CdHOF (space group Pmn2$_{1}$, No. 31) / DFT-r2SCAN / mean electronic relative permittivity: 2.884 / long-wavelength refractive index (mean over directions): 1.698
Ca2MgO3 (space group Immm) / DFT-PBEsol / mean electronic relative permittivity: 3.753 / long-wavelength refractive index (mean over directions): 1.937
Ag3NbS2TeSe (space group Cm) / DFT-PBEsol / mean electronic relative permittivity: 6.294 / long-wavelength refractive index (mean over directions): 2.509
Sr2SnSiO6 (space group P21) / DFT-r2SCAN / mean electronic relative permittivity: 3.063 / long-wavelength refractive index (mean over directions): 1.750
HgInAlTe$_{4}$ (space group I$\bar{4}$, No. 82) / DFT-PBEsol (remark: doubtful) / mean electronic relative permittivity: 10.85 / long-wavelength refractive index (mean over directions): 3.293
Rb$_{2}$LiIrBr$_{6}$ (space group P$\bar{3}$m1, No. 164) / DFT (LDA) / mean electronic relative permittivity: 3.624 / long-wavelength refractive index (mean over directions): 1.904 / birefringence (extraordinary less ordinary index): -0.011
Mg$_{5}$S$_{3}$SeTe (space group Imm2, No. 44) / r2SCAN+D3(BJ)-ATM / mean electronic relative permittivity: 4.170 / long-wavelength refractive index (mean over directions): 2.042
HfSi$_{2}$GeO$_{8}$ (space group Cmm2, No. 35) / GAM / mean electronic relative permittivity: 4.037 / long-wavelength refractive index (mean over directions): 2.009
MgIn$_{2}$Cl$_{4}$ (space group C2/m, No. 12) / DFT-PBEsol / mean electronic relative permittivity: 4.499 / long-wavelength refractive index (mean over directions): 2.121
Sr$_{2}$In$_{2}$O$_{2}$Te$_{3}$ (space group C2/m, No. 12) / DFT-r2SCAN (remark: doubtful) / mean electronic relative permittivity: 8.257 / long-wavelength refractive index (mean over directions): 2.873
SrLaPTe (space group R3m, No. 160) / DFT-r2SCAN / mean electronic relative permittivity: 7.797 / long-wavelength refractive index (mean over directions): 2.792
Ba$_{4}$SnSiTe$_{8}$ (space group Pm, No. 6) / DFT-r2SCAN (remark: doubtful) / mean electronic relative permittivity: 6.497 / long-wavelength refractive index (mean over directions): 2.549
CdZn$_{2}$Se$_{3}$ (space group Imm2, No. 44) / DFT-PBEsol (remark: doubtful) / mean electronic relative permittivity: 7.685 / long-wavelength refractive index (mean over directions): 2.772
Cs3KAu2AsP (space group Pm) / DFT-PBEsol (remark: doubtful) / mean electronic relative permittivity: 7.478 / long-wavelength refractive index (mean over directions): 2.735
MgCd$_{3}$S$_{3}$Se (space group P3m1, No. 156), +2.4% biaxial strain in the (0001) plane / DFT-PBEsol (remark: doubtful) / mean electronic relative permittivity: 5.962 / long-wavelength refractive index (mean over directions): 2.442
thallium hexafluorophosphate (space group R$\bar{3}$, No. 148), on the lattice of TlAsF6 / DFT (LDA) / mean electronic relative permittivity: 2.256 / long-wavelength refractive index (mean over directions): 1.502 / birefringence (extraordinary less ordinary index): 0.033
ZnAl$_{4}$As$_{4}$S (space group R3m, No. 160), +2.4% biaxial strain in the (0001) plane, other dimensions held / DFT-PBEsol (remark: doubtful) / mean electronic relative permittivity: 9.117 / long-wavelength refractive index (mean over directions): 3.019
Y$_{2}$SiC$_{2}$N$_{6}$ (space group C2/m, No. 12) / DFT-r2SCAN / mean electronic relative permittivity: 4.613 / long-wavelength refractive index (mean over directions): 2.148
MgZnHgCl$_{6}$ (space group Cm, No. 8) / LDA+U / mean electronic relative permittivity: 3.787 / long-wavelength refractive index (mean over directions): 1.946
AcCuOTe (space group P4/nmm, No. 129) / r2SCAN+D3(BJ)-ATM / mean electronic relative permittivity: 7.437 / long-wavelength refractive index (mean over directions): 2.727
Ge2N2O (space group Cmc21) / DFT-r2SCAN / mean electronic relative permittivity: 3.834 / long-wavelength refractive index (mean over directions): 1.958; vs measured: Ge2N2O (phase not stated): refractive index 1.8 (film, GeO2 layer nitrided by long ammonia anneal)
Y2ScAg3O6 (space group C2/m) / DFT-PBEsol / mean electronic relative permittivity: 5.465 / long-wavelength refractive index (mean over directions): 2.338
K$_{3}$BP$_{2}$ (space group C2/c, No. 15) / DFT-PBEsol / mean electronic relative permittivity: 4.479 / long-wavelength refractive index (mean over directions): 2.116
Cs3AuI2 (space group I4/mmm), on the lattice of Rb3AuI2 / DFT (LDA) / mean electronic relative permittivity: 3.822 / long-wavelength refractive index (mean over directions): 1.955 / birefringence (extraordinary less ordinary index): 0.000